Simulation summary

pristine W(110), C atom (in C2H5; bonded to 2 H and C, and to 3 W of the surface; one of 2 alike) of the adsorbed product of the step ZnEt* → Zn* + Et* (earlier: ZnEt2 dissociates at its bond to Et), coverage 0.88 per nm² | r2SCAN on r2SCAN+rVV10 geometries (remark: the product may have lower forms) | ground-state QTAIM charge of C: -0.54 e | final-state partial charge on C from Bader analysis, including the charge of the core hole: -1.23 e | adsorbate's uptake of Bader electrons in response to core ionisation (overstates the charge transfer): 0.67 | range of initial-state C 1s core-level shifts among like atoms (max − min): 0.17 eV
α-cristobalite SiO₂(101) with 4.9 Q³ silanols/nm², C atom (in C4H13N2OSi; bonded to 3 H and N; one of 4 alike) of the adsorbed product of the step O-SiH(NMe2)2* + H2O2 → O-Si(NMe2)2(OH)* + H2O (earlier: SiH(NMe2)3 binds at O-H and loses NMe2 as HNMe2), coverage 0.61 per nm² | r2SCAN on r2SCAN+rVV10 geometries (remark: the product may have lower forms) | ground-state QTAIM charge of C: 0.31 e | final-state partial charge on C from Bader analysis, including the charge of the core hole: -0.75 e | adsorbate's uptake of Bader electrons in response to core ionisation (overstates the charge transfer): 0.07 | range of initial-state C 1s core-level shifts among like atoms (max − min): 0.29 eV
4H-SiC (P6₃mc), substitutional Ge impurity at the Si site adjacent to a substitutional P impurity at the Si site, 4H polytype, charge +1, on the Si site with 4 C at 1.89 to 1.90 Å and the Si site with 4 C at 1.88 to 1.89 Å | r²SCAN | C Bader charge (one atom, 1.1 Å from the defect center): -2.26 e | mean Bader charge per atom for 2 C atoms lying 2.4 Å from the defect center: -2.50 e | mean Bader charge per atom for 2 C atoms lying 2.5 Å from the defect center: -2.46 e | mean Bader charge per atom for 2 Si atoms lying 2.7 Å from the defect center: 2.78 e | C Bader charge (one atom, 3.2 Å from the defect center): -2.52 e | C Bader charge (one atom, 3.3 Å from the defect center): -2.45 e
F-terminated amorphous Al₂O₃ (7.2 F nm⁻²), C atom (bonded to H and 2 C) of intact adsorbed hexafluoroacetylacetone (enol), coverage 0.90 per nm² | r2SCAN on r2SCAN+rVV10 geometries (remark: one small patch, and a learned potential made the glass; the surface is metastable, as it has a lower form) | ground-state QTAIM charge of C: 0.24 e